{"formula": "Cu2NiI6O18", "sg": "P-1", "xc": "DFT (r2SCAN)", "maximum local spin moment [μ_B]": 1.660}
{"formula": "orthorhombic Fe2Bi2Pb4O13", "sg": "Imm2, orthorhombic", "xc": "PBE+U", "maximum local spin moment [μ_B]": 4.070}
{"formula": "MnZn3SeTe3", "sg": "Amm2", "case": "at 4 GPa", "xc": "hybrid DFT (HSE06)", "maximum local spin moment [μ_B]": 4.419}
{"formula": "tetragonal Gd2SiWO8", "sg": "I-4, tetragonal", "case": "at 4 GPa", "xc": "DFT (PBEsol)", "maximum local spin moment [μ_B]": 6.786}